Ag2La4HgSn [Pmmm], Sb-for-Sn substitution, 1 in every 4 substituted by DFT-r2SCAN => density of states N(E) averaged over approximately EF ± 0.4 eV 0.902 states/eV per atom
SnZn2Sb2 [I4cm], (100) slab, 16.6 Å thick film by DFT-PBEsol => density of states N(E) averaged over approximately EF ± 0.2 eV 0.271 states/eV per atom
HfSnS4 [Pmc21], sheet, 1-layer by HSE06+D3 => average distance from each atom to its closest neighbor 2.536 Å, thickness between the outermost atoms 2.900 Å, unit-cell parameter a 3.623 Å, unit-cell edge length b 6.353 Å
Zr2CoGe [P21/m] by DFT-r2SCAN => unit-cell parameter a 5.421 Å, unit-cell edge length b 3.750 Å, c 7.501 Å, density 7.334 g/cc, average distance from each atom to its closest neighbor 2.552 Å, conventional unit cell angle β 111.1 °